Simulation summary

PBEsol gives vanadium boride (V3B4) [Immm] (under 2 GPa) a density of states within about 0.2 eV of the Fermi level of 0.401 states/eV per atom.
r²SCAN gives yttrium zinc nitride (Y2ZnN) [Cmcm] a density of states within about 0.2 eV of the Fermi level of 0.436 states/eV per atom.
AM05 predicts that Pd2AgCu2In intermetallic [P-6m2] has a density of states within about 0.2 eV of the Fermi level of 0.356 states/eV per atom.
r²SCAN predicts that Co5PtCu intermetallic [I4mm] (under +2.25% shear between [110] and [001]) has a density of states within about 0.2 eV of the Fermi level of 0.674 states/eV per atom, a spin polarisation near the Fermi level of -58.33 %, a largest spin moment on one atom of 2.061 μB, an energy relative to the unstrained cell of 2.503 meV/atom and a shear stress of 3.034 GPa.
HSE06 predicts that titanium iridium nickel germanide (TiIrNi2Ge2) [P4mm] has a density of states within about 0.2 eV of the Fermi level of 0.730 states/eV per atom, an elastic constant C11 of 220.3 GPa, an elastic constant C12 of 170.0 GPa, an elastic constant C13 of 188.2 GPa, an elastic constant C33 of 262.6 GPa and an elastic constant C44 of -122.8 GPa.
PBEsol gives Hf6CrSn2 intermetallic [P-62m] a density of states within about 0.2 eV of the Fermi level of 0.857 states/eV per atom.
LDA (VWN) gives LaAg2Pb2 [I4/mmm] a density of states within about 0.2 eV of the Fermi level of 0.302 states/eV per atom.
GFN1-xTB (tight binding) gives B4N2PSb [Cm] (-2% isotropic strain within the (100) plane) a density of states within about 0.2 eV of the Fermi level of 0.086 states/eV per atom, an energy relative to the unstrained cell of 10.68 meV/atom and a mean in-plane stress, positive in tension of -8.056 GPa.
BLYP gives AlBSb2 [R3m] (+2.25% isotropic strain within the (10-10) plane) a density of states within about 0.2 eV of the Fermi level of 0.025 states/eV per atom.
TPSS predicts that zirconium tantalum telluride (Zr2TaTe6) [C2/m] has a density of states within about 0.2 eV of the Fermi level of 0.468 states/eV per atom.
PBEsol predicts that titanium molybdenum selenide (Ti3MoSe6) [R-3] (keeping the Zr3MoSe6 lattice) has a density of states within about 0.2 eV of the Fermi level of 0.680 states/eV per atom, a spin polarisation near the Fermi level of -11.98 % and a largest spin moment on one atom of 1.167 μB.
r²SCAN gives Ga3AlNBi3 [Pmm2] a density of states within about 0.2 eV of the Fermi level of 0.411 states/eV per atom.
When Li (bcc, Im-3m) is measured, the Young's modulus is 11.5 GPa. When Li (phase not stated) is measured, the shear modulus is 4.2 GPa (83 K, low reliability). HSE06 predicts that Li [I4/mmm] has a density of states within about 0.2 eV of the Fermi level of 0.423 states/eV per atom, a mean Fermi velocity of 9.511 10⁵ m/s, a shear modulus (Hill average) of 5.11 GPa, a Young's modulus (Hill average) of 13.59 GPa, an elastic constant C11 of 23.62 GPa and an elastic constant C12 of 4.16 GPa.
WC gives Hf2Co6B [Fm-3m] a density of states within about 0.2 eV of the Fermi level of 0.770 states/eV per atom, a spin polarisation near the Fermi level of -3.61 %, a largest spin moment on one atom of 0.451 μB, a magnetocrystalline anisotropy (positive for an easy axis) of 0.000 meV/atom, a magnetocrystalline anisotropy per volume (positive for an easy axis) of 0.000 MJ/m³ and an orbital moment of the most magnetic element of 0.020 μB.
HISS predicts that Y2CoIr2Pd [C2/m] (remark: not the ground state) has a density of states within about 0.2 eV of the Fermi level of 0.328 states/eV per atom, a spin polarisation near the Fermi level of -12.31 % and a largest spin moment on one atom of 2.068 μB.
OFR2 predicts that In5N3As2 [I4/mmm] has a density of states within about 0.2 eV of the Fermi level of 0.438 states/eV per atom.
r²SCAN predicts that FeNi4Zn3 intermetallic [P4/mmm] (-1% isotropic strain within the (001) plane) has a density of states within about 0.2 eV of the Fermi level of 0.486 states/eV per atom, a spin polarisation near the Fermi level of -36.02 % and a largest spin moment on one atom of 2.988 μB.
MGGAC predicts that FePt4Ni2Pd [Pm] has a density of states within about 0.2 eV of the Fermi level of 0.638 states/eV per atom, a spin polarisation near the Fermi level of -39.79 % and a largest spin moment on one atom of 3.386 μB.
LDA predicts that NbTa4Mo [C2/m] has a density of states within about 0.2 eV of the Fermi level of 1.066 states/eV per atom.
HSE03+SOC predicts that Au2AgSn4 [R-3m] has a density of states within about 0.2 eV of the Fermi level of 0.363 states/eV per atom.
MS1 gives TiNb2Mn3 intermetallic [P4/mmm] (uniaxially strained by +3.6% along [001]) a density of states within about 0.2 eV of the Fermi level of 0.514 states/eV per atom and a largest spin moment on one atom of 0.001 μB.
HSE12s gives IrPd3 [Pm-3m] (remark: doubtful) a density of states within about 0.2 eV of the Fermi level of 0.734 states/eV per atom and a mean Fermi velocity of 5.544 10⁵ m/s.
MS-B86bl gives VZrS3Se [Pm] (uniaxially strained by +0.75% along [010]) a density of states within about 0.2 eV of the Fermi level of 0.307 states/eV per atom, a spin polarisation near the Fermi level of 76.20 % and a largest spin moment on one atom of 1.305 μB.
PBEsol gives NiAgRu6 intermetallic [P2/m] a density of states within about 0.2 eV of the Fermi level of 0.967 states/eV per atom, a shear modulus (Hill average) of 147.5 GPa, a Young's modulus (Hill average) of 376.0 GPa, a Poisson's ratio (Hill average) of 0.275, a longitudinal speed of sound in a polycrystal of 6.309 km/s and a transverse speed of sound in a polycrystal of 3.516 km/s.